compound  symmetry  case  method  remark  result
Y3Sc2  -  (001) film, about 8 Å thick ({11-21} on the underlying hexagonal axes), with La for the outermost Sc  DFT (PBEsol)  -  electronic DOS in a window of about ±0.2 eV centered on the Fermi energy 1.760 states/eV per atom
As₂CuSe  P3m1  2D sheet, N = 2 layers  DFT (r2SCAN)  -  electronic DOS in a window of about ±0.2 eV centered on the Fermi energy 0.401 states/eV per atom
Au₂CaMg₄(001)  P4₂/mnm  6.7 Å thick layer  hybrid DFT (HSE06)  doubtful  electronic DOS in a window of about ±0.2 eV centered on the Fermi energy 0.431 states/eV per atom
HoCd2  P6/mmm  (11-20) surface, 4.9 Å film  DFT (PBEsol)  doubtful  electronic DOS in a window of about ±0.2 eV centered on the Fermi energy 3.371 states/eV per atom; electron spin polarization in an energy window around E_F -63.30 %
PdTa₂  P4/nmm  -  DFT (PBEsol)  -  electronic DOS in a window of about ±0.2 eV centered on the Fermi energy 0.807 states/eV per atom; Hill shear modulus 75.03 GPa; VRH-averaged elastic modulus E 201.9 GPa; C11 283.4 GPa; C12 197.9 GPa; C13 177.7 GPa
GaMnSn  -  (001)-oriented slab, roughly 12 Å in thickness, outermost Sn sites occupied by In  TASK  -  electronic DOS in a window of about ±0.2 eV centered on the Fermi energy 0.450 states/eV per atom; electron spin polarization in an energy window around E_F -5.39 %; maximum local spin moment 3.667 Bohr magnetons
Ru2CoCuAl4  P4mm  (110) surface, 10.5 Å film  DFT (r2SCAN)  -  electronic DOS in a window of about ±0.2 eV centered on the Fermi energy 0.511 states/eV per atom; electron spin polarization in an energy window around E_F -7.27 %; maximum local spin moment 1.105 Bohr magnetons
Sc4PtCu2Al  R-3m  (11-20) surface, 6.9 Å film  hybrid DFT (HSE06)  -  electronic DOS in a window of about ±0.2 eV centered on the Fermi energy 0.623 states/eV per atom
Ni₄Pt₅  -  (001)-oriented slab, ~8 Å thick ({210} of the parent cubic lattice), outermost Ni replaced by Au  DFT (PBEsol)  -  electronic DOS in a window of about ±0.2 eV centered on the Fermi energy 1.412 states/eV per atom; electron spin polarization in an energy window around E_F -26.35 %; maximum local spin moment 0.654 Bohr magnetons
LaZrTe3  C2/m  (100) surface, 12.6 Å film  r2SCAN+SOC  -  electronic DOS in a window of about ±0.2 eV centered on the Fermi energy 0.648 states/eV per atom
Ca₃Ge₄Zn₂(010)  C2/m  4.2 Å thick layer  optB88-vdW  -  electronic DOS in a window of about ±0.2 eV centered on the Fermi energy 0.555 states/eV per atom
Al₂Co₂Ti(112̄0)  R3m  6.9 Å thick layer  DFT (r2SCAN)  doubtful: the cells may differ in a second way, such as a distortion that only some of them made, so their differences needn't come from the stated change  electronic DOS in a window of about ±0.2 eV centered on the Fermi energy 0.731 states/eV per atom; electron spin polarization in an energy window around E_F -18.13 %; maximum local spin moment 1.564 Bohr magnetons
Ge₂MoSi₂W  P4/mmm  -  rev-vdW-DF2  -  electronic DOS in a window of about ±0.2 eV centered on the Fermi energy 0.142 states/eV per atom
Ir2Zn2B  P4/mbm  (100) surface, 5.7 Å film  DFT (r2SCAN)  -  electronic DOS in a window of about ±0.2 eV centered on the Fermi energy 0.453 states/eV per atom
BaGaIn₂  Amm2  -  DFT (PBEsol)  doubtful  electronic DOS in a window of about ±0.2 eV centered on the Fermi energy 0.420 states/eV per atom
BaCuSe2  P4/nmm  (001) surface, 9.4 Å film  DFT (r2SCAN)  -  electronic DOS in a window of about ±0.2 eV centered on the Fermi energy 0.489 states/eV per atom
CuIr  -  (110)-oriented slab, film thickness ca. 8 Å, Miller indices {110} in the underlying tetragonal lattice, Ag substitution at the outermost Cu positions  hybrid DFT (HSE06)  -  electronic DOS in a window of about ±0.2 eV centered on the Fermi energy 0.611 states/eV per atom
Hf₂Se₃Te₃V  Cm  -  vdW-DF-cx  -  electronic DOS in a window of about ±0.2 eV centered on the Fermi energy 0.522 states/eV per atom; electron spin polarization in an energy window around E_F 69.93 %; maximum local spin moment 1.567 Bohr magnetons
Rh₂Sn₃(112̄0)  P6₃/mmc  6.3 Å thick layer  DFT (PBEsol)  -  electronic DOS in a window of about ±0.2 eV centered on the Fermi energy 0.655 states/eV per atom
CuMgPdZr(110)  F4̄3m  6.8 Å thick layer  DFT (r2SCAN)  doubtful  electronic DOS in a window of about ±0.2 eV centered on the Fermi energy 0.573 states/eV per atom
Cu₂Ni₃Sn₂(010)  Cm  9.7 Å thick layer  hybrid DFT (HSE06)  -  electronic DOS in a window of about ±0.2 eV centered on the Fermi energy 0.388 states/eV per atom
AlBaCu₂  -  (101̄0)-oriented slab, film thickness ~7 Å, plane indexed on the ordered lattice, Ag replacing the outermost Cu atoms  DFT (PBEsol)  doubtful  electronic DOS in a window of about ±0.2 eV centered on the Fermi energy 0.556 states/eV per atom
Ti2PtAl3  Cmmm  (100) surface, 9.5 Å film  DFT (PBEsol)  -  electronic DOS in a window of about ±0.2 eV centered on the Fermi energy 0.726 states/eV per atom
Ba2SnGe  Amm2  -  hybrid DFT (HSE06)  -  electronic DOS in a window of about ±0.2 eV centered on the Fermi energy 0.235 states/eV per atom; average band velocity magnitude at E_F 4.028 10⁵ m/s
Cu₂ScY(110)  P4/mmm  7.0 Å thick layer  DFT (PBEsol)  -  electronic DOS in a window of about ±0.2 eV centered on the Fermi energy 0.962 states/eV per atom
NiPt₂Ta  Pmmn  -  DFT (r2SCAN)  -  electronic DOS in a window of about ±0.2 eV centered on the Fermi energy 0.487 states/eV per atom
IrMoO₆Ru(112̄0)  P3m1  6.9 Å thick layer  DFT (r2SCAN)  doubtful  electronic DOS in a window of about ±0.2 eV centered on the Fermi energy 0.108 states/eV per atom; electron spin polarization in an energy window around E_F 88.93 %; maximum local spin moment 1.207 Bohr magnetons
Ga₃LaZn  -  (100)-oriented slab, roughly 9 Å in thickness, outermost Ga sites occupied by In  AM05  doubtful  electronic DOS in a window of about ±0.2 eV centered on the Fermi energy 0.371 states/eV per atom
Ag₄Au  -  (001)-oriented slab, ~10 Å thick ({100} of the parent cubic lattice), outermost Ag replaced by Li  HSE12+SOC  -  electronic DOS in a window of about ±0.2 eV centered on the Fermi energy 0.290 states/eV per atom
Al₂Au₈Mg(001)  C2/m  12.4 Å thick layer  DFT (r2SCAN)  -  electronic DOS in a window of about ±0.2 eV centered on the Fermi energy 0.258 states/eV per atom
La₂PtSe(112̄0)  P6₃/mmc  10.3 Å thick layer  DFT (PBEsol)  -  electronic DOS in a window of about ±0.2 eV centered on the Fermi energy 0.753 states/eV per atom
Cu₂Ni₂Ru(101̄1)  R3̄m  4.4 Å thick layer  rev-vdW-DF2  -  electronic DOS in a window of about ±0.2 eV centered on the Fermi energy 1.372 states/eV per atom